* the gas-phase silylation Cu(P(CH3)3)(acac) + Si2H6 → Cu(P(CH3)3)(SiH3) + SiH3OC(CH3)(CHC(CH3)(O)), acac: acetylacetonate: ωB97X-D3(BJ) reaction entropy at 298 K and 1 bar 12.2 J/(mol K), zero-point contribution to the reaction enthalpy 3.9 kJ/mol
* clean GaP(110), reaction As(CH3)3(g) → As(CH3)2* + CH3* (dissociative adsorption; As(CH3)2 goes to the P atom and CH3 to the Ga atom) at two bonded surface atoms (bare Ga and bare P), 1.25 nm² cell: r2SCAN+rVV10 change in the cell's outward dipole (at the transition state, from the surface before the step) 0.74 e Å, change in the cell's outward dipole (with the products adsorbed, from the surface before the step) 0.44 e Å
* amorphous oxide of In and Ga in the atomic ratio 1:5, O atom (bonded to 3 Ga; 3.11 Å from the defect) at an O vacancy (charge 0; the missing O was bonded to 3 Ga; nearest metals Ga at 1.4 Å, Ga at 1.7 Å, Ga at 2.8 Å, Ga at 3.1 Å and Ga at 3.3 Å): LAK on r2SCAN geometries (remark: such values missed their lab check; a learned potential made the glass; includes a lasting rearrangement of the glass) quadrupole coupling C_Q of ¹⁷O 5.34 MHz
* cubic diamond (C), substitutional Ge paired with substitutional B (GeC–BC), most stable geometry for each charge state: HSE06 change in formation energy at a hydrostatic volume change of -1.5% (charge 0) 539 meV, change in formation energy at a hydrostatic volume change of +1.5% (charge 0) -528 meV, change in formation energy at -2% biaxial strain in the (001) plane in the most favourable orientation (charge 0) 1244 meV, change in formation energy at +2% biaxial strain in the (001) plane in the most favourable orientation (charge 0) -1253 meV, change in formation energy at -1% strain under uniaxial stress along [110] in the most favourable orientation (charge 0) 264 meV, change in formation energy at +1% strain under uniaxial stress along [110] in the most favourable orientation (charge 0) -347 meV
* hydroxyl-covered β-Ga2O3(010) slab with 5.8 terminal and 5.8 bridging OH per nm² of surface, C atom (in C9H17N2Zr; bonded to H, 2 C and Zr; one of 5 alike) of the adsorbed product of the step O-H* + ZrCp(NMe2)3 → O-Zr(C5H5)(NMe2)2* + HNMe2, surface coverage 0.73 nm⁻²: r2SCAN ΔSCF on r2SCAN+rVV10 geometries (remark: its lab check passed, but had no case like this; the product may have lower forms) core-level C 1s binding energy (from the vacuum level of the adsorbate-free surface, calibrated to one measured line) 289.56 eV
* zircon-type HfSiO4, interstitial Ni (Ni_i), most stable configuration on the diffusion path: r2SCAN (remark: not checked against measurements) relaxation volume (charge 0) 6.8 Å³
* Al0.25Ga0.75N grown pseudomorphically on GaN(0001), Ga atom (bonded to 3 N at 1.89 to 1.90 Å; 2.1 Å from the defect's centre; 0.9 Å into the GaN from the interface at the Ga face (0001) of GaN) at an N vacancy with added H (charge +2; 1.4 Å into the GaN from the interface at the Ga face (0001) of GaN) in a stack: HSE06 ΔSCF (remark: atoms' shifts narrowly missed their lab check; one small model of the interface; the alloy is an ordered stand-in; the passivant doesn't stay bonded at the defect) core-level Ga 2p binding-energy shift (relative to the mean line inside the GaN without the defect) 1.49 eV
* Si(111)-(2×2) with adatoms and rest atoms and 2.0 HCl nm⁻² adsorbed on the initially clean surface, reaction HCl(g) → HCl(surface, split or whole), cell area 1.53 nm²: HSE06//r2SCAN+rVV10 (remark: r2SCAN+rVV10 missed its lab check on metals; a rebuilt layer, which a real surface needn't reach) mean reaction energy (from zero up to this coverage) -2.92 eV, mean reaction energy (from 0.7 per nm² up to this coverage) -2.90 eV
* monoclinic ZrO2, Si-on-Zr substitution paired with a Hf-on-Zr substitution (SiZr–HfZr), charge -1, spin 1/2, about C1 symmetry, nucleus: Si with 3 O at 1.66 to 1.69 Å, part of the defect and with the most spin: HSE06 net spin on the atom (in its Voronoi cell) 0.615 electrons, net s spin on the atom (in its PAW sphere) 0.175 electrons, net p spin on the atom (in its PAW sphere) 0.175 electrons, net d spin on the atom (in its PAW sphere) 0.007 electrons
* third transition state in the aqueous cleavage of the Si-O bond of SiF3-OTi(OH)3 (a cluster model of a silicate of Ti) by acid hydrolysis with H3O⁺, 3 further explicit waters, etchant at 1 mol/L, associative path; at this point: Si-O breaks: ωB97M-V/SMD//B3LYP-D4 Si-O Wiberg bond order (bond to the leaving group) 0.17, intrinsic atomic orbital charge on the central Si 2.07 e, intrinsic atomic orbital charge on the leaving O -0.60 e
* reaction Ru(CH2CHCHCH2)(PhEt)* → Ru(CH2CHCHCH)(PhEt)* + H* on Ru(0001) precovered with 5.0 O per nm², 1.59 nm² cell, PhEt: ethylbenzene: harmonic transition-state theory on RPBE//rev-vdW-DF2 (remark: a pose with a barely broken bond is lower; an adsorbed state may be short-lived; may be too fast, as any rise to the separated fragments isn't counted; the reactant is unbound in this method, so this means little) log10 of the forward rate constant in s⁻¹ (200 °C) 8.1, log10 of the forward rate constant in s⁻¹ (300 °C) 9.0, log10 of the forward rate constant in s⁻¹ (400 °C) 9.7
* gaseous TiCl2(NEtMe), name: dichloro(ethylmethylamido)titanium: CCSD(T)//ωB97X-D3(BJ) (remark: not checked against measurements) adiabatic ionization energy (the cation is rearranged) 7.19 eV, vertical electron affinity 0.69 eV, adiabatic electron affinity 1.11 eV, anion vertical detachment energy 1.64 eV
* aqueous reduction half-cell reaction [Sn(C6H6O7)(OH)2(H2O)2] + 2 e⁻ ⇌ [Sn(C6H4O7)(H2O)]²⁻ + 3 H2O, ligand, in any protonation state: citrate: r2SCAN-D4/SMD//B3LYP-D4 with 12 explicit outer waters (remark: the method's mean absolute error on like measurements is 0.30 V) standard reduction potential vs SHE -0.05 V
* Si2H6 on Si-terminated NbSi2(10-12) with a preadsorbed CH3O density of 7.8 × 10¹⁴ cm⁻², A = 1.53 nm²: RPBE//rev-vdW-DF2 (remark: the same calculation in rev-vdW-DF2 missed its lab check on clean surfaces; the surface itself rearranges; an adsorbed state may be short-lived; it may split as it lands) adsorption energy (negative if bound) 0.14 eV
* α-cristobalite SiO2(101) with 4.9 single silanols per nm², band of the Mo-O stretch of O bonded to Mo and Si (mixed with the Si-O stretch of O bonded to Mo and Si; one mode per cell) at the reacting site before the step O-MoCl4* + AlEt3 → O-MoEtCl3* + AlEt2Cl (earlier: MoCl5 binds at O-H and loses Cl as HCl), 1.6 nm² cell: r2SCAN+rVV10 (remark: such values missed their lab check in r2SCAN+rVV10) harmonic wavenumber 954 cm-1
* GeSe (amorphous), reaction Ge-Se + NH3 → Ge-NH2 + H-Se of one molecule with one Ge-Se bond, single representative bond, d(Ge–Se) = 2.4 Å, ∠Ge–Se–Ge = 96°, attacked Ge bonded to 2 Se + 2 Ge, leaving Se to 2 Ge: transition-state theory on r2SCAN+rVV10 (remark: not checked against measurements; a learned potential made the glass; other bonds change too; may be several orders of magnitude too high; the highest of 2 saddles; includes the molecule's move from another atom, where it may react more easily; rough, as the saddle's unstable mode wasn't resolved; the attacked bond doesn't fully break; no tunnelling or back reaction) log10 of the rate constant in s⁻¹ (once the molecule is beside the bond, 25 °C) -15.8
* amorphous In-Ga-Zn oxide (In:Ga:Zn = 1:2:1), O atom (bonded to 1 In and 2 Ga; 3.23 Å from the defect) at an O vacancy holding one H (charge +1; as H on metal; the missing O was bonded to 1 In, 1 Ga and 1 Zn; nearest metals Ga at 1.8 Å, Zn at 2.3 Å, In at 2.6 Å, Ga at 3.2 Å and Zn at 3.3 Å): r2SCAN (remark: such values missed their lab check; a learned potential made the glass) quadrupole coupling C_Q of ¹⁷O 6.18 MHz, field-gradient asymmetry η 0.25
* α-Al2O3 (space group R-3c), Cl on O's site next to Y on Al's site, charge +2, spin 1/2, about C1 symmetry, nucleus: O with 3 Al at 1.87 to 2.00 Å, with the most spin: PBEsol on HSE06 geometries isotropic ¹⁷O hyperfine coupling a -23.0 MHz, axial ¹⁷O hyperfine coupling b (A∥ = a + 2b) -77.9 MHz, quadrupole coupling eQVzz/h of ¹⁷O -7.32 MHz, net spin on the atom (in its Voronoi cell) 0.489 electrons
* hexagonal La2O3 (space group P-3m1), Cr on La's site, net spin 1 μB at charge +2 and 2 μB at charge +1: HSE06 + one-dimensional multiphonon theory (remark: the carrier changes its orbital on the way; the host also self-traps holes; from an extrapolated curve; such values missed their lab check badly, and real capture can be far faster) direct multiphonon capture cross-section at 300 K (hole capture at charge +1) 3e-17 cm², direct multiphonon capture cross-section at 150 K (hole capture at charge +1) 1.1e-17 cm², direct multiphonon capture cross-section at 450 K (hole capture at charge +1) 4.2e-17 cm², direct multiphonon capture coefficient at 300 K (hole capture at charge +1) 2.3e-10 cm³/s, activation energy of the capture cross-section near 300 K (hole capture at charge +1) 0.03 eV
* extra O atom at an interstitial site near the amorphous HfO2/amorphous In3GaZn2O8 interface, 5.4 Å inside a-In3GaZn2O8 from interface 2, coordinated by 2 O (q = +2) or by 2 In and 1 Zn (q = -2): HSE06 (remark: one site in one model; the glass itself may hold the carrier; its depth differs with its charge; this method missed its lab check; includes rebonding) mass-weighted displacement ΔQ between the charge states (+2/0) 18.9 amu^½ Å
* alpha-quartz GeO2, Y-on-Ge substitution paired with a F-on-O substitution (YGe–FO), charge 0, atom: Y with 3 O at 2.07 to 2.08 Å and 1 F at 2.21 Å, part of the defect: HSE06 ΔSCF on r2SCAN geometries (remark: such values missed their lab check, which had only other elements) core-level Y 3d binding-energy shift (relative to Y on Ge's site at charge -1) 1.34 eV
* interstitial H near the interface of SiO2 on relaxed Si0.25Ge0.75(001), 0.6 Å into the Si0.25Ge0.75 from interface 2, bonded to 2 Si at charge +1, bonded to 1 Si at charge -1, Fermi level at the VBM of Si0.25Ge0.75, against H2 molecules: HISS (remark: one site in one model; not checked against measurements) formation energy (charge +1) 0.75 eV
* bare In0.5Ga0.5As (110) substrate, surface As atom (bonded to Ga and As, and to Cl of the adsorbate; 0.1 Å above the adsorbate-free surface's top heavy atom) beside reacted ClF3 (split into Cl (on As and In), F (on Ga), F (on In) and F (on Ga and In)), surface coverage 0.69 nm⁻²: r2SCAN ΔSCF on r2SCAN+rVV10 geometries (remark: its lab check passed, but had no case like this; the alloy is an ordered stand-in; its calibration, in a metal, may not carry over; other products may be lower; less sure, as electrons probably drifted into a level that the hole pulls down) core-level As 3d5/2 binding energy (from the vacuum level of the adsorbate-free surface, calibrated to one measured line) 46.90 eV
* bulk diffusion of Ag in Rh: r2SCAN (remark: this method missed its lab check) energy of the substitutional Ag above the most stable state of Ag there 0.00 eV, energy of the pair of substitutional Ag and a vacancy on Rh sites above the most stable state of Ag there 1.62 eV